Calculated properties

Within r2SCAN, with a core hole, NdAuAs2 (space group Cmme) (element: Au) is found to have an average Au 4f7/2 core-electron binding energy (CEBE) in the core-hole approach of 83.92 eV and a maximum Au 4f7/2 BE difference between sites of 0.00 eV.